- BH2F adsorbed on Mo(110) precovered with 23.2 B per nm², 1.12 nm² cell: rev-vdW-DF2 (remark: this method missed its lab check on clean surfaces; a bond is so stretched that an adsorbate may be little more than its pieces) E$_{ads}$ (negative if bound) -1.34 eV, ΔE$_{ads}$ relative to the clean surface (positive = weaker adsorption) 0.71 eV